Simulation summary

With r2SCAN with semicore states, we obtain for an O atom (bonded to 3 In and 1 Ga at 1.84 to 2.36 Å) in amorphous InGaZnO4 (cooled at 270 K/ps) (defect-free, quenched sample 4) (remark: such values missed their lab check; a learned potential made the glass) a quadrupole coupling C_Q of ¹⁷O of 2.59 MHz.